First-principles data

When NiAs-type SeTi (P6<sub>3</sub>/mmc) is calculated with PET-OMat-S (machine-learned potential), the lowest optical phonon at the zone centre (negative if imaginary) is 165.4 cm⁻¹.
When the barium scandium tantalum oxide Ba<sub>2</sub>ScTaO<sub>6</sub> (Pmm2) (-3% biaxial strain in the (010) plane, other dimensions held) is calculated with DFT-PBEsol, the lowest optical phonon at the zone centre (negative if imaginary) is 95.22 cm⁻¹.